compound & case & method & remark & result \\
\hline
amorphous HfO$_2$ with a surface OH density of 6.7 nm⁻² & C atom (bonded to 3 H and C; one of 4 alike) of intact adsorbed SiH3(NiPr2), coverage 0.84 per nm² & PBEsol ΔSCF on r2SCAN+rVV10 geometries & not checked against measurements; one small patch, and a learned potential made the glass & C 1s core-level shift (CLS) from the line of C with bonds to 3 H and to C in gas-phase SiH$_3$(NiPr$_2$) -0.46 eV \\
reaction [Al(N(CH3)2)3]2(g) + Cu(P(CH3)3)Cp(g) → CuAl(s) + AlCp(g) + P(CH3)3(g) + 6 CH3NCH2(g) + 3 H2(g) & - & r2SCAN+rVV10//rev-vdW-DF2 & this method missed its lab check, putting depositions too far uphill & reaction energy from total electronic energies 11.81 eV; free energy change of the reaction at 200 °C, 1 bar of each gas 3.99 eV; free energy change of the reaction at 300 °C, 1 bar of each gas 2.61 eV; free energy change of the reaction at 400 °C, 1 bar of each gas 1.24 eV \\
hydroxylated monoclinic ZrO2(-111), with 4.5 bridging OH per nm² & reaction C3H9OSi* + H2 → C3H10OSi + H* at a full inhibitor layer of (dimethylamino)trimethylsilane (bound by SiMe3(NMe2) + H* → SiC3H9* + C2H7N; 3.0 per nm²), 1.33 nm² cell, gas at 10 Pa & transition-state theory on rev-vdW-DF2//r2SCAN+rVV10 & r2SCAN+rVV10 missed its lab check on layers' densities and losses; a higher saddle may lie on the way; a lower path may exist & base-10 logarithm of the per-site net rate in s⁻¹ at 150 °C, assuming no competing reactions -14.9; base-10 logarithm of the per-site net rate in s⁻¹ at 250 °C, assuming no competing reactions -10.4; base-10 logarithm of the per-site net rate in s⁻¹ at 350 °C, assuming no competing reactions -7.5; base-10 logarithm of the per-site net rate in s⁻¹ at 450 °C, assuming no competing reactions -5.6 \\
the gas-phase reaction Hf(MeCp)2(CH3)2 + B(OH)(OSiH3)2 → Hf(OB(OSiH3)2)(MeCp)(CH3)2 + MeCpH & second reactant: a molecular model of boron's hydroxyl; surface modeled: silica; MeCpH: 1-methylcyclopentadiene & PW6B95-D3(BJ)//ωB97X-D3(BJ) & not checked against measurements; part of the path wasn't followed, so the barrier may be higher & activation enthalpy ΔH‡ at 298 K for the singlet pathway from isolated reactants 85.7 kJ mol⁻¹ \\